compound & symmetry & system & theory & remark & result \\
\hline
Al5 In1 P5 Sb1 & Cm & neutral $\mathrm{Sb_{Al}}$ center (site 4 of 5), 36-atom cell, from the pure elements & LDA & doubtful: it includes the strain energy of another functional's geometry & E$_{f}$ 2.10 eV \\
N5 Ta1 W4 & P$\bar{6}$m2 & - & r²SCAN+SOC & doubtful: the cell's symmetry or starting geometry may have kept it from a lower structure & electronic density of states near the Fermi level (within about 0.4 eV) 0.451 states/eV per atom \\
Au1 Hf4 N2 Zn1(11$\bar{2}$0) surface & P$\bar{6}$m2 & 4.8 Å film & r2SCAN & - & electronic density of states near the Fermi level (within about 0.2 eV) 0.615 states/eV per atom \\
CuTa2O6 & Imm2 & (100) surface, 5.7 Å film & HSEsol & - & CBM depth below vacuum 5.03 eV \\
In3AlN2P2 & Pmm2 & - & r2SCAN & - & cell parameter a 3.692 Å; cell length b 7.656 Å; c-axis length 5.290 Å \\
Fe1 In1 Zr2 & - & (110) thin film, about 9 Å thick (on the ordered crystal's own axes), with Ga for the outermost In & HSE06 & - & electronic density of states near the Fermi level (within about 0.2 eV) 0.389 states/eV per atom \\
AlCl3 & R-3 & neutral Cl vacancy, 32-atom cell & r²SCAN+rVV10 & - & net magnetic moment of the simulation cell (spin only) 1 μB; largest on-site spin moment 0.115 μB \\
Ni1 Zn3 Zr1 & P2$_{1}$/m & - & PET-OMat-S (machine-learned potential) & without LO-TO splitting & top zone-centre optical mode 244 cm^-1 \\